Calculated properties

SevenNet-l3i5+D3(BJ) (machine-learned potential) gives Rb2CaH2Cl2 (P4/mmm) (remark: doubtful: the cell is unstable against strain in DFT) an elastic constant C11 of 37.11 GPa, an elastic constant C12 of 17.39 GPa, an elastic constant C13 of -0.24 GPa, an elastic constant C33 of 17.43 GPa and an elastic constant C44 of -1.80 GPa.